Simulation summary

Calculations on the (001) facet of GaAgLiF<sub>5</sub> [C2/c, monoclinic] with r²SCAN yield a surface energy of 0.55 J m⁻².
Calculations on the (111) surface of La3CoCu [P-1] (no spin) with r²SCAN yield a surface energy of 0.82 J m⁻².